[r2SCAN] Sc3InSe (space group P21/m, #11): main component Vzz of the EFG tensor at In = -9.44 ×10²¹ V/m², asymmetry parameter of the electric field gradient at In = 0.54, magnitude of the In quadrupole coupling constant = 176 MHz, highest In NQR frequency = 28.7 MHz, main component Vzz of the EFG tensor at Se = 2.30 ×10²¹ V/m², asymmetry parameter of the electric field gradient at Se = 0.71
[r2SCAN] TiRhPdCu (space group Pmmm): real part of the relative permittivity at 633 nm = 17, imaginary part of the dielectric constant at a wavelength of 633 nm = 59
[HSE06] CaMgNiF6 (space group P-31c, #163): calculated band gap Eg = 6.7 eV
[r2SCAN] Au2GaBi (space group Pmmn, #59): bulk modulus B0 = 87 GPa
[r2SCAN] Pr3Si2S8Cl (space group C2/c, #15) (remark: 4f levels left out): E_hull = 0.0 meV/atom, ρ = 3.84 g cm⁻³; vs experiment: density = 3.972 g/cm³ (single crystal, X-ray density)
[r2SCAN] K2CdSi (space group Cmcm): mean atomic volume = 33 A^3/atom
[r2SCAN] ordered Ga0.75Al0.25N (space group Cm, #8): number of electrons in occupied 4s states per Ga atom = 0.7, centre of gravity of the occupied Ga 4s states with respect to the top of the valence band = -7.17 eV, number of electrons in occupied 4p states per Ga atom = 1.0, centre of gravity of the occupied Ga 4p states with respect to the top of the valence band = -3.25 eV, number of electrons in occupied 3p states per Al atom = 0.8, centre of gravity of the occupied Al 3p states with respect to the top of the valence band = -3.29 eV
[r²SCAN+U shifted to the HSE06 gap] LiMnF5 (space group Pmmn, #59): E_onset (direct absorption, α = 1/μm) = 4.48 eV, calculated offset of the absorption onset above the band gap = 0.72 eV, E_onset (direct absorption, α = 10/μm) = 4.99 eV, coefficient of direct absorption for 589 nm light = 0.00 per μm, ideal PCE at 0.5 μm absorber thickness (direct transitions only) = 0.0 %
[r2SCAN] AuIr(SO4)2 (space group C2/m, #12): mean atomic volume = 14 A^3/atom
[r2SCAN] PrNi2In (space group Pmma): resistivity–mean free path product along the worst axis = 21.8 ×10⁻¹⁶ Ω m²
[r²SCAN+rVV10] Ca(NH3)2Br2 (space group C2/m, #12): ΔE(VB1–VB2) = 0.28 eV
[r²SCAN+rVV10] RbSb2Se4 (space group P-1, #2), Sb-121 Mossbauer data: mean isomer shift δ with respect to InSb = -4.97 mm/s
[r2SCAN] Ca2Ni2Sn (space group Immm, #71): unscreened Drude plasma frequency ħω_p = 3.91 eV, lowest principal unscreened plasma frequency = 1.96 eV, position of the lowest plasmon resonance = 5.98 eV, −Re(ε)/Im(ε) at a wavelength of 633 nm = 0.34, solar absorptivity of the opaque material = 42 %, visible light transmittance of a 10 nm film = 37 %
[HSE06] Ba2RuAuN (space group P4/mmm, #123): calculated band gap Eg = 0.0 eV
[r2SCAN] La2Au3Ga4Ge (space group P-4m2, #115): reflectance (λ = 450 nm) = 52 %, reflectance (λ = 550 nm) = 56 %, reflectance (λ = 633 nm) = 56 %, reflectance (λ = 650 nm) = 57 %
[r2SCAN] La2Pd4InAs3 (space group P-4m2, #115): free-carrier plasma frequency = 3.26 eV, vF,rms = 4.67 ×10⁵ m/s, resistivity–mean free path product (ρλ) = 23.2 ×10⁻¹⁶ Ω m², min. plasma freq. = 2.54 eV, ħω_p (max) = 3.56 eV, product of resistivity and electron mean free path along the most favourable axis = 19.7 ×10⁻¹⁶ Ω m²